First-principles data

- In2SnS (space group I-42d): r²SCAN highest Γ-point phonon frequency of the simulation cell 224.1 cm-1
- aluminium(II) oxide (space group I4/mmm): SevenNet-l3i5 (machine-learned potential) highest Γ-point phonon frequency of the simulation cell 628.4 cm-1
- tetragonal perovskite SnTiO3: PBEsol highest Γ-point phonon frequency of the simulation cell 836.4 cm-1
- CsRbC2N2 (space group Pmm2): HSE06 highest Γ-point phonon frequency of the simulation cell 2177 cm-1
- Pd2CuSn (space group Fmmm): SevenNet-0 (machine-learned potential) highest Γ-point phonon frequency of the simulation cell 176.8 cm-1
- BaSrPb2Sb2O (space group Imm2): HSE06 highest Γ-point phonon frequency of the simulation cell 287.9 cm-1
- ordered Zn0.5Hg0.5Se (space group Cm): LDA highest Γ-point phonon frequency of the simulation cell 227.1 cm-1
- Ca2AuSb (space group I4/mmm): SOGGA highest Γ-point phonon frequency of the simulation cell 228.4 cm-1